Compound  Space group  Theory  Remark  Result
hexagonal AlN(10-10)/tetragonal SrHBr(001)  -  r2SCAN+rVV10 with HSE06 band edges  -  ΔE_v (AlN relative to SrHBr) 0.846 eV; ΔE_c (AlN relative to SrHBr) 1.71 eV
Fm-3m K2Se(111) on R-3 In6WO12(0001)  -  r2SCAN+rVV10  -  work per unit area to separate the interface into two free surfaces 0.493 J/m²; shortest interatomic distance across the interface 2.67 Å; interface dipole (ID) -2.24 eV
NbTaO4  I4_1  r2SCAN  -  net magnetic moment μ 0.0 μ_B/atom
B2 ErMg(100)/hexagonal Mg(0001) interface  -  r2SCAN+rVV10  -  work per unit area to separate the interface into two free surfaces 1.66 J/m²; shortest interatomic distance across the interface 3.11 Å; contact potential difference -0.790 eV
TiAl(101) deposited on LaOBr(001)  -  r2SCAN+rVV10  this method failed a lab check: a work of adhesion's change between two substrates  reversible work per unit area to separate the interface into two free surfaces 0.340 J/m²; metal–substrate work of adhesion W_a (not exceeding 2σ_metal) 0.344 J/m²; Young's contact angle 146 degrees
β-Al0.5In0.25Ga1.25O3/β-Al1.5Ga0.5O3 heterostructure grown on β-Al0.5Ga1.5O3(010)  -  a dielectric-dependent hybrid + spin-orbit coupling  -  ΔE_c (β-Al1.5Ga0.5O3 relative to β-Al0.5In0.25Ga1.25O3) 1.31 eV; computed band gap of β-Al0.5In0.25Ga1.25O3 5.21 eV; computed band gap of β-Al1.5Ga0.5O3 6.78 eV
trigonal La2O2S(0001)/cubic GeTe(111)  -  r2SCAN+rVV10 with HSE06 band edges  -  ΔE_v (La2O2S relative to GeTe) -2.77 eV; ΔE_c (La2O2S relative to GeTe) 1.03 eV
Cmcm FeAl6(111) on Fm-3m TaN(100)  -  r2SCAN+rVV10  -  work per unit area to separate the interface into two free surfaces 1.97 J/m²; shortest interatomic distance across the interface 2.04 Å; contact potential difference 1.27 eV